Calculated properties

Formula	Case	Functional	Remark	ΔETS relative to the clean surface (gas-phase reference for both) [eV]
the reaction SiH4* → SiH3* + H* on Ru/Si-terminated CsCl-type RuSi(110) precovered with 13.4 O per nm²	0.97 nm² cell	optB88-vdW//rev-vdW-DF2	the same calculation in rev-vdW-DF2 missed its lab check on clean surfaces' barriers; the layer has a lower arrangement that the search missed; the surface itself rearranges; counts from the reactant's rearranged layer; the top may be too high, as its layer is in a higher form than the reactant's; may include a further rebuilding of the surface; DFT didn't follow the whole path; an earlier saddle may be higher; it binds differently on the clean surface	1.38
reaction Cu(P(CH3)3)(acac)* → Cu(acac)* + P(CH3)3* on Al-terminated θ-CuAl2(001) precovered with 15.9 Al per nm²	1.83 nm² cell, acac: acetylacetonate	r2SCAN+rVV10//rev-vdW-DF2	the same calculation in rev-vdW-DF2 missed its lab check on clean surfaces' barriers; the clean surface was searched harder than the layer; it binds differently on the clean surface; the clean surface's value is doubtful	0.41
reaction Al(CH3CH(CH2)CH3)3* → Al(CH3CH(CH2)CH3)2* + CH3CH(CH2)CH3* on Al/Ni-terminated NiAl(110) precovered with 3.0 (EtCp) per nm²	1.64 nm² surface supercell	RPBE//rev-vdW-DF2	only an estimate, as no saddle converged; it binds differently on the clean surface	3.43
the reaction Al(CH3)3* → Al(CH3)2* + CH3* on Al-terminated RuAl(100) precovered with 2.5 (EtCp) per nm²	1.61 nm² cell	rev-vdW-DF2	this method missed its lab check on clean surfaces' barriers; the barrier may be far too high, as the path may not begin at the reactant's lowest pose; the saddle has no imaginary mode on a rigid slab; the layer rearranges into a higher form than its reference, and a lower one may exist; the search may have missed a lower arrangement of the layer; it binds differently on the clean surface; the clean surface's cell may differ in width	0.67
reaction Ru(cymene)(tmm)* → Ru(cyclo[C(CH(CH3)2)CHCHC(CH2)CHCH])(tmm)* + H* on Ru(0001) precovered with 1.9 tmm per nm²	1.59 nm² cell, cymene: p-cymene, tmm: trimethylenemethane	rev-vdW-DF2	this method missed its lab check on clean surfaces' barriers; the barrier may be too high, as the path starts above the reactants' lowest state; it binds differently on the clean surface	1.17
reaction Si2H6* → SiH3SiH2* + H* on Si-terminated MnP-type RhSi(011) (axes b < a < c) precovered with 4.4 PF3 per nm²	1.58 nm² surface supercell	RPBE//rev-vdW-DF2	the clean surface was searched harder than the layer; it binds differently on the clean surface	0.88
the reaction Ni(CH2CHCH2)(Cp)* → Ni(cyclo[CCHCHCHCH])(CH2CHCH2)* + H* on Ni-terminated δ-Ni2Si(100) (axes b < a < c) precovered with 1.9 CH2CHCH2 per nm²	1.05 nm² cell	optB88-vdW//rev-vdW-DF2	the same calculation in rev-vdW-DF2 missed its lab check on clean surfaces' barriers; the barrier may be too high, as the path starts above the reactants' lowest state; it binds differently on the clean surface	0.89
reaction ScCp2Cl* → Sc(cyclo[CCHCHCHCH])CpCl* + H* on Al/Sc-terminated Al3Sc(111) precovered with 6.9 CH3 per nm²	2.03 nm² surface supercell	r2SCAN+rVV10//rev-vdW-DF2	the same calculation in rev-vdW-DF2 missed its lab check on clean surfaces' barriers; the barrier may be far too high, as the path may not begin at the reactant's lowest pose; the surface itself rearranges; the layer rearranges into a higher form than its reference, and a lower one may exist; it binds differently on the clean surface	1.90
surface reaction MoCl5_ads → MoCl4_ads + Cl_ads on Mo(321) with 5.4 × 10¹⁴ cm⁻² of preadsorbed Al	1.11 nm² surface supercell	rev-vdW-DF2	this method missed its lab check on clean surfaces' barriers; the clean surface was searched harder than the layer; the clean surface's value is doubtful	2.20
the reaction SiH2I2* → SiH2I* + I* on Si-terminated IrSi(011) (axes b < a < c) precovered with 5.1 F per nm²	1.57 nm² cell	RPBE//rev-vdW-DF2	the clean surface's value is doubtful	1.00
surface reaction SiH3N(CH3)2* → SiH2N(CH3)2* + H* on the silicon-terminated (111) face of C54-phase TiSi2 at an initial CH3 coverage of 8.8 per nm²	1.36 nm² surface supercell	optB88-vdW//rev-vdW-DF2	the same calculation in rev-vdW-DF2 missed its lab check on clean surfaces' barriers; the barrier may be far too high, as the path may not begin at the reactant's lowest pose; the surface itself rearranges; the layer rearranges into a higher form than its reference, and a lower one may exist; may include a further rebuilding of the surface; it binds differently on the clean surface	1.74
H loss from adsorbed CoH(PF3)4 to give Co(PF3)4* and H* on the Co/Si termination of CoSi(100) after preadsorption of 2.6 PF3/nm²	1.56 nm² surface supercell	rev-vdW-DF2	this method missed its lab check on clean surfaces' barriers; the clean surface's value is doubtful	0.29
surface reaction TiBr4(a) → TiBr3(a) + Br(a) on the Al termination of Al3Ti(110) in the presence of 17.1 preadsorbed Al atoms per nm²	1.4 nm² surface supercell	RPBE//rev-vdW-DF2	DFT didn't follow the whole path; it binds differently on the clean surface; the clean surface's value is doubtful	1.10
HCl dissociation (HCl* → Cl* + H*) on Mo3Si(110), Si terminated, at a Cl precoverage of 8.9 per nm²	1.35 nm² surface supercell	r2SCAN+rVV10//rev-vdW-DF2	the same calculation in rev-vdW-DF2 missed its lab check on clean surfaces' barriers; the layer rearranges into a higher form than its reference, and a lower one may exist; the clean surface's value is doubtful	1.25
reaction Rh(acac)(cod)* → Rh(cod)* + acac* on Rh(111) precovered with 4.5 C2H5 per nm²	1.57 nm² cell, acac: acetylacetonate, cod: 1,5-cyclooctadiene	rev-vdW-DF2	this method missed its lab check on clean surfaces' barriers; the barrier may be too high, as the path starts above the reactants' lowest state; it binds differently on the clean surface; the clean surface's value is doubtful	2.96
the reaction Ir(CH2CHCH2)3* + O* → Ir(CH2CHCH2)2(CH2CCH2)* + OH* on Ir(111) precovered with 5.0 O per nm²	1.61 nm² cell	RPBE//rev-vdW-DF2	the clean surface's cell may differ in width	0.33
the reaction NbF5* + Si* → NbF4* + SiF* on Si-terminated NbSi2(10-12) precovered with 13.7 Si per nm²	1.53 nm² cell	RPBE//rev-vdW-DF2	the layer has a lower arrangement that the search missed; the surface itself rearranges	-0.60
reaction AlCl3* → AlCl2* + Cl* on Al-terminated γ-TiAl(110) precovered with 4.4 N(CH3)2 per nm²	1.37 nm² surface supercell	r2SCAN+rVV10//rev-vdW-DF2	the same calculation in rev-vdW-DF2 missed its lab check on clean surfaces' barriers; the saddle has no imaginary mode on a rigid slab; the layer rearranges into a higher form than its reference, and a lower one may exist; the slab's lower magnetic state isn't used; it binds differently on the clean surface	1.00
H loss from adsorbed Ni(CH2CHCH2)2 to give Ni(CH2CHCH2)(CH2CHCH)* and H* on the Ni/Si termination of NiSi(111) after preadsorption of 2.6 N(CH3)2/nm²	1.16 nm² surface supercell	r2SCAN+rVV10//rev-vdW-DF2	the same calculation in rev-vdW-DF2 missed its lab check on clean surfaces' barriers; the layer rearranges into a higher form than its reference, and a lower one may exist; it binds differently on the clean surface	1.18
Ta(CH3)3Cl2* dissociation into Ta(CH3)3Cl* and Cl* on Al-terminated Al3Ta(110) with 17.9 preadsorbed Ta atoms per nm²	1.4 nm² surface supercell	optB88-vdW//rev-vdW-DF2	the same calculation in rev-vdW-DF2 missed its lab check on clean surfaces' barriers; it binds differently on the clean surface	-4.71
Ni(CO)4* → Ni(CO)3* + CO* on Si-terminated NiSi2(111) with 15.6 preadsorbed Si atoms/nm²	1.15 nm² surface supercell	RPBE//rev-vdW-DF2	it binds differently on the clean surface	0.09
the reaction SiH3CH3* → CH3* + SiH3* on Si-terminated PtSi(011) (axes b < a < c) precovered with 15.8 Si per nm²	1.58 nm² cell	RPBE//rev-vdW-DF2	the search may have missed a lower arrangement of the layer; it binds differently on the clean surface	0.42
reaction Si3H8* → SiH3SiH2* + SiH3* on Si-terminated TaSi2(10-12) precovered with 7.9 CH3 per nm²	1.53 nm² surface supercell	rev-vdW-DF2	this method missed its lab check on clean surfaces' barriers; the layer has a lower arrangement that the search missed; the surface itself rearranges; counts from the reactant's rearranged layer; the top may be too high, as its layer is in a higher form than the reactant's; it binds differently on the clean surface; the clean surface's value is doubtful; further bonds break past the saddle	1.89
the reaction SiH3Cl* → SiH3* + Cl* on Si-terminated CoSi2(111) precovered with 0.7 iPr-dad per nm²	1.49 nm² cell, iPr-dad: 1,4-diisopropyl-1,4-diazabutadiene	r2SCAN+rVV10//rev-vdW-DF2	the same calculation in rev-vdW-DF2 missed its lab check on clean surfaces' barriers; the clean surface's cell may differ in width; it binds differently on the clean surface	-0.01